Calculations on tetragonal In2BiSb (P-4m2) with GAM yield a mixing energy relative to InSb and InBi in the F-43m structure of 7.994 meV per atom.